Computed values

1. CaLaY2Bi4 (P2/m): r2SCAN+rVV10 nearest neighbours (Y–Bi) 3.15 Å, nearest neighbours (Ca–Bi) 3.25 Å, nearest neighbours (La–Bi) 3.27 Å
2. Ta2NbB6 (P6/mmm, hexagonal): DFT (r2SCAN) nearest neighbours (B–B) 1.78 Å, nearest neighbours (Ta–B) 2.43 Å, nearest neighbours (Nb–B) 2.44 Å
3. FrYTe2 (R-3m, rhombohedral): r2SCAN+rVV10 nearest neighbours (Y–Te) 3.11 Å, nearest neighbours (Fr–Te) 3.84 Å
4. Mn5Si3 (I4/mcm): DFT (r2SCAN) nearest neighbours (Mn–Mn) 2.39 Å, nearest neighbours (Mn–Si) 2.39 Å, nearest neighbours (Si–Si) 2.39 Å
5. TlBaI3 (R-3, rhombohedral): r2SCAN+rVV10 nearest neighbours (Ba–I) 3.41 Å, nearest neighbours (Tl–I) 3.47 Å
6. K4Cu8Te11 (C2/m, monoclinic): r2SCAN+rVV10 nearest neighbours (Cu–Te) 2.55 Å, nearest neighbours (K–Te) 3.33 Å
7. Ba2InTiO6 (Fm-3m, cubic): DFT (r2SCAN) nearest neighbours (Ti–O) 1.96 Å, nearest neighbours (In–O) 2.16 Å, nearest neighbours (Ba–O) 2.91 Å
8. Zr6RhGa2 (P-62m, hexagonal): DFT (r2SCAN) nearest neighbours (Zr–Rh) 2.66 Å, nearest neighbours (Zr–Ga) 2.94 Å
9. V3Mo (Fm-3m, cubic): DFT (r2SCAN) nearest neighbours (V–Mo) 2.62 Å, nearest neighbours (V–V) 2.62 Å
10. Mg4NiIn (C2/c, monoclinic): DFT (r2SCAN) nearest neighbours (Mg–Ni) 2.56 Å, nearest neighbours (Mg–In) 2.96 Å
11. Ga2ZrI4Br2 (C2/m, monoclinic): r2SCAN+rVV10 nearest neighbours (Zr–Br) 2.60 Å, nearest neighbours (Zr–I) 2.87 Å, nearest neighbours (Ga–I) 3.07 Å
12. CaNiAl5 (P4/mmm): DFT (r2SCAN) nearest neighbours (Ni–Al) 2.48 Å, nearest neighbours (Al–Al) 2.63 Å, nearest neighbours (Ca–Al) 2.97 Å